[a collision-limit estimate on ωB97M(2)//PBE0-D3(BJ)] gas-phase reaction Ir(C5Me5)(chd) → Ir(C5Me5) + chd, chd: 1,3-cyclohexadiene (remark: not checked against measurements): upper-limit estimate of log10(k∞ / s⁻¹) at T = 200 °C = -32.0, upper-limit estimate of log10(k∞ / s⁻¹) at T = 300 °C = -22.6, upper-limit estimate of log10(k∞ / s⁻¹) at T = 400 °C = -16.0
[HSE06-D3(BJ)//r2SCAN+rVV10] a-HfO₂ with a surface OH coverage of 6.7 per nm², reaction O-H* + Ta(NMe2)5 → O-Ta(NMe2)4* + HNMe2 (Ta(NMe2)5 = pentakis(dimethylamido)tantalum), supercell area of 1.19 nm² (remark: not checked against measurements; one patch of a glass that a learned potential made): ΔE_rxn (separated reactants → adsorbed products) = -1.63 eV, E(separated products) − E(separated reactants) = -0.93 eV, annealed-surface reaction energy, separated reactants to separated products = -1.64 eV, gaseous product desorption energy = 0.70 eV
[r2SCAN] P_Ta substitutional defect in amorphous Ta₂N, unweighted average over sites (remark: not checked against measurements; a learned potential made the glass): formation energy of the substitutional atom, bulk P and Ta references = 1.02 eV
[RPBE on rescaled r2SCAN geometries] nickel silicide NiSi (Pnma, orthorhombic), free-standing (100) slab, 0.51 nm thick,, 8 atomic planes, both surfaces ending in Si 0.87 Å above the adjacent Ni plane as cut: density of states at the Fermi level = 0.649 states/(eV atom)
[LAK on r2SCAN geometries] amorphous Ga₂O₃ (a-Ga₂O₃), Ga atom (bonded to 5 O; 3.71 Å from the defect) at an O vacancy (charge 0; the missing O was bonded to 3 Ga; nearest metals Ga at 1.5 Å, Ga at 1.6 Å, Ga at 2.5 Å, Ga at 3.3 Å and Ga at 3.3 Å) (remark: such values missed their lab check; a learned potential made the glass): NQCC C_Q for Ga-71 = -25.8 MHz
[r2SCAN] O vacancy in the vicinity of the a-In₃GaZn₂O₈/a-Al₂O₃ interface, at a depth of 1.4 Å in amorphous In₃GaZn₂O₈ from interface 2, with 1 Ga, 2 In and 1 Zn nearest neighbors (remark: one site in one model; one charge is only metastable; the glass itself may hold the carrier; not converged with the cell's size; a lower structure may be missing; the same calculation in HSE06 missed its lab check): defect level (+2/+1) above EV of a-In₃GaZn₂O₈ = 1.54 eV, defect level (+2/0) above EV of a-In₃GaZn₂O₈ = 1.30 eV
[r2SCAN with HSE06 band edges] zinc-blende CdS (F4̄3m, cubic), W_Cd (remark: a further charge may be stable): lowest stable defect charge state = 0.00 e
[RPBE] Mo(110)-supported Pt3 cluster, lowest-energy isomer identified, without surface reaction (remark: the same calculation in r2SCAN+rVV10 missed its lab check): energy gain per atom on clustering of isolated adatoms (positive if clustering is favorable) = 0.03 eV, energy required to detach a single atom from the cluster onto the bare surface as an isolated adatom = 0.11 eV, energy per atom relative to the bulk metal = -0.89 eV, binding energy per atom relative to free atoms (positive = bound) = 5.72 eV
[r2SCAN] wurtzite AlN with 8.33% Mg and 8.33% Si on the cation sublattice, (0001) film, 0% biaxial strain, one Al₄₀Mg₄Si₄N₄₈ SQS (remark: not checked against measurements): stiffened longitudinal acoustic velocity along c = 10.93 km/s
[scalar-relativistic r2SCAN] neutral Y atom interacting with a neutral Au atom in vacuum, most stable electronic state found within the spin-unrestricted approach (remark: spin-contaminated, so the true ground state's may differ): twice the total spin projection (2S_z) at 1.8 Å = 0.00, twice the total spin projection (2S_z) at 2 Å = 0.00, twice the total spin projection (2S_z) at 2.2 Å = 0.00
[scalar-relativistic CCSD(T)] isolated Cs⁰–Cs⁰ atom pair, lowest electronic state found, relative to the separated-atom limit (remark: not checked against measurements): interaction energy ΔE_int at 1.5 Å = 75.31 eV, interaction energy ΔE_int at 1.6 Å = 56.59 eV, interaction energy ΔE_int at 1.8 Å = 30.84 eV, interaction energy ΔE_int at 2 Å = 17.09 eV, interaction energy ΔE_int at 2.2 Å = 9.543 eV, interaction energy ΔE_int at 2.4 Å = 5.335 eV
[harmonic transition-state theory on RPBE//rev-vdW-DF2] the reaction Rh(EtCp)(chd)* + H* → Rh(chd)* + EtCpH* on Rh(111), EtCpH: 1-ethylcyclopentadiene, chd: 1,3-cyclohexadiene (remark: the path may rise further; only an estimate, as no saddle converged): log10 of the forward reaction rate per site in s⁻¹ at unit coverages and 200 °C = 2.9, log10 of the forward reaction rate per site in s⁻¹ at unit coverages and 300 °C = 4.6, log10 of the forward reaction rate per site in s⁻¹ at unit coverages and 400 °C = 5.8, base-10 logarithm of the per-site reverse rate constant in s⁻¹ at 300 °C and unit coverages = -3.9
[ωB97M-V/SMD//B3LYP-D4 with 12 explicit outer waters] ionization of C₃H₆NO₂S⁻ to its conjugate base C₃H₅NO₂S²⁻ and H⁺ in aqueous solution, ligand, in any protonation state: L-cysteinate (remark: the method's mean absolute error on like measurements is 1.1 log units): −log Ka at 25 °C = 10.4, standard Gibbs energy of reaction (ΔrG°) at 25 °C = 59.5 kJ mol⁻¹
[vdW-DF2] SiH₃(NiPr₂) adsorbed on the clean Ir(111) surface, coverage 0.98 per nm², reacted: split into SiC6H14N (on Ir) and 3 × H (on Ir), 3 Si-H bonds opened (remark: the same calculation in r2SCAN+rVV10 missed its lab check; other products may be lower): reactive adsorption energy relative to the gas-phase molecule (negative = exothermic) = -2.39 eV
[r2SCAN] interstitial In in 42% H a-SiC:H, in the +1 charge state, mean over the most stable site of each cell (remark: the glass is a bond-switching model): M_tot = 0 μB
[scalar-relativistic MP2] neutral F atom interacting with a neutral Mg atom in vacuum, lowest electronic state found, relative to the separated-atom limit (remark: not checked against measurements): interaction energy ΔE_int at 1.5 Å = -3.914 eV
[HSE06 on r2SCAN geometries] amorphous InGaZnO_x (In/Ga/Zn molar ratio 1/3/2), O atom (bonded to 1 In, 1 Ga and 1 Zn; 3.44 Å from the defect) at interstitial H (charge +1; as a hydroxyl; nearest metals Ga at 2.5 Å, Zn at 2.6 Å, Zn at 2.6 Å, Zn at 2.7 Å and Zn at 2.7 Å) (remark: such values missed their lab check; a learned potential made the glass): ¹⁷O quadrupole coupling constant (C_Q) = 2.35 MHz
[r2SCAN+rVV10] wurtzite Al0.75Sc0.25N with Zn on 2.08% of the cation sites and O on 2.08% of the anion sites, stress-free, one quasi-random Al35Sc12ZnN47O cell (remark: this method missed its lab check): k_t² = 16.1 %
[r2SCAN+rVV10//rev-vdW-DF2] CHC(O)O* dissociation into CO₂* and CH* on Cu(111) (remark: not checked against measurements): reaction energy at infinite separation of the adsorbed species = 0.25 eV
[LAK on r2SCAN geometries] Si (Fd-3m) doped with 0.463 at.% substitutional Sn (2.3×10²⁰ cm⁻³), neutral dopants arranged periodically, fixed undoped r2SCAN cell, without spin-orbit interaction (remark: not checked against measurements): dopant scattering strength for electrons 0.00 eV from the band edge at scattering vector 0.39 Å⁻¹, as rms matrix element times cell volume = 7 eV Å³
[r2SCAN ΔSCF on r2SCAN+rVV10 geometries] bare C54-TiSi2(001), Si atom (in Cl2HSi; bonded to H and 2 Cl, and to Si of the surface) of reacted SiHCl3 (split into Cl2HSi (on Si and Ti) and Cl (on Ti)), coverage 0.64 per nm² (remark: its lab check passed, but had no case like this; the thin slab distorts; the surface is metastable, as it has a lower form; other products may be lower): Si 2p3/2 core-level binding energy relative to EF (calibrated against one experimental peak) = 101.69 eV, Si 2p3/2 BE shift from the substrate signal = 2.72 eV, initial-state contribution to the substrate-referenced silicon 2p3/2 binding-energy shift = 2.02 eV, final-state component of the Si 2p3/2 CLS (referenced to the substrate line) = 0.70 eV
[transition-state theory on HSE06-D3(BJ)//r2SCAN+rVV10 with a ωB97M-V cluster correction] otherwise H-passivated Si(001)-2×1 surface, reaction SiCl4(g) → SiCl3* + Cl* (dissociative adsorption) at the two atoms of one dimer (bare Ge and bare Ge), surface supercell of 2.36 nm² (remark: r2SCAN+rVV10 missed its lab check on barriers): log10 of the gas-surface reaction rate in s⁻¹ per free site at a reactant gas pressure of 1 Torr and 400 °C = 0.5, log10 of the gas-surface reaction rate in s⁻¹ per free site at a reactant gas pressure of 1 Torr and 600 °C = 0.8, log10 of the gas-surface reaction rate in s⁻¹ per free site at a reactant gas pressure of 1 Torr and 800 °C = 1.0, log10 of the gas-surface reaction rate in s⁻¹ per free site at a reactant gas pressure of 1 Torr and 1000 °C = 1.2, log₁₀ of the first-order rate constant for reaction from the adsorbed state, in s⁻¹, at 400 °C = 7.4, log₁₀ of the first-order rate constant for reaction from the adsorbed state, in s⁻¹, at 600 °C = 8.4
[transition-state theory on HSE06-D3(BJ)//r2SCAN+rVV10 with a CCSD(T) cluster correction] mono-F-terminated Si(111), one F per top-layer Si, etch step (*Si)3Si• + NF3(g) → (*Si)3SiF + NF2(g) (the dangling bond taking F from NF3), cell area 1.15 nm² (remark: this method missed its lab check on barriers; semilocal DFT tends to lower or remove radicals' barriers): log10 of the rate of passing over the activation barrier in s⁻¹ per available site, gas reactant at 1 Torr, 25 °C = -2.5, log10 of the rate of passing over the activation barrier in s⁻¹ per available site, gas reactant at 1 Torr, 250 °C = -0.2, log10 of the rate of passing over the activation barrier in s⁻¹ per available site, gas reactant at 1 Torr, 600 °C = 1.3, log10 of the first-order rate constant in s⁻¹ for reaction of the adsorbed reactant at 25 °C = 6.4
[r2SCAN] gallium arsenide GaAs (F4̄3m, cubic), Ga-on-As substitution in the Ga core of the 90° partial dislocation (Shockley type), Burgers vector 1/6⟨112⟩, line along ⟨110⟩, glide plane (111), core structure: glide set, with the double-period reconstruction, one defect per 16.0 Å of line: distance between Ga and its closest neighboring atom at the core, charge 0 = 2.42 angstrom, Loewdin partial charge of the gallium atom at the dislocation core, for overall defect charge 0 = -0.21 e, lowest-energy site to core center distance (q = 0) = 0.4 angstrom, ΔV/V (Voronoi) of its most favorable site in the clean core (q = 0) = 2.2 %
[ωB97M-V/SMD//B3LYP-D4] Si–Si bond cleavage in SiH(SiH₃)(OH)-SiH₃ (a cluster model of silicon) via acid hydrolysis with aqueous H₃O⁺, plus 3 explicit H2O, etchant conc. 1 M, proceeding directly with no adduct on a path other than the lowest found (remark: this method missed its lab check; probably too high, as the hydronium must stay beside the bond): Δ‡G at 25 °C (greatest increase from the reactants or any preceding local minimum) = 154.2 kJ mol⁻¹
[detailed balance with unit sticking on r2SCAN+rVV10//rev-vdW-DF2] AlF adsorbed on Al/Ni-terminated NiAl(110) (remark: the same calculation in rev-vdW-DF2 missed its lab check on binding energies): common logarithm of the desorption rate coefficient k_des in s⁻¹ at 200 °C = -12.5, common logarithm of the desorption rate coefficient k_des in s⁻¹ at 300 °C = -7.6, common logarithm of the desorption rate coefficient k_des in s⁻¹ at 400 °C = -4.2
[ωB97X-D3(BJ)] gas-phase reaction Si(CH3)2(N(CH3)2)2 + Si(CH3)(OSiH3)3 → Si(CH3)3(N(CH3)2) + Si(OSiH3)3(N(CH3)2), second reactant: a molecular model of a methyl; surface modeled: a low-k organosilicate: entropy of activation at 298 K with respect to the free reactants (singlet channel, 1 bar standard state) = -263.8 J/(mol K), ZPE correction to the singlet barrier height measured from the isolated reactants = 16.5 kJ mol⁻¹
[ωB97M-V//ωB97X-D3(BJ)] gaseous RhH(OAc)2⁺, cation of: bis(acetato)hydridorhodium: spin multiplicity of the ground state = 2
[ωB97M-V//ωB97X-D3(BJ)] gas-phase dissociative electron attachment e⁻ + GeMe3(NEt2) → GeMe2(NEt2)⁻ + CH3 (remark: not checked against measurements): minimum energy thermochemically required for the reaction at 0 K = 1.94 eV
[PBE0-D3(BJ)] gas-phase reaction Zr(NHMe)(OMe)3 → ZrH(OMe)3 + HN=CH2 (remark: not checked against measurements; the saddle lies below the separated products): ΔH^‡(298 K), single step = 179.6 kJ mol⁻¹, activation entropy ΔS‡ at T = 298 K and p = 1 bar for a single step = -23 J/(mol K)
[r2SCAN-D4//rev-vdW-DF2] direct conversion of solid AlCl₃ into AlCl₃ vapor, layered crystal, C2/m, 2 formula units in the primitive cell (remark: the same calculation in rev-vdW-DF2 missed its lab check on differences between like compounds): static sublimation energy without vibrational contributions = 126.8 kJ mol⁻¹, ΔH_sub(298 K) = 122.5 kJ mol⁻¹, D4 dispersion correction to the static sublimation energy = 30.4 kJ mol⁻¹
[LAK on r2SCAN geometries] P-4m2 phase of Si₃Ge with gallium substituted for 2.08% of its germanium atoms (2.5×10²⁰ dopants per cm³), ordered alloy supercell, periodic charge-neutral doping, pristine r2SCAN lattice constants, SOC not included (remark: not checked against measurements): zone-folding-corrected Fermi velocity ratio vF(doped)/vF(undoped band) = 0.98, unfolded spectral weight at the Fermi level = 94 %, Ga-derived fraction of the band at the Fermi level EF = 2.5 %, projection of the pristine host band onto the atom the dopant replaces, at the Fermi surface = 0.7 %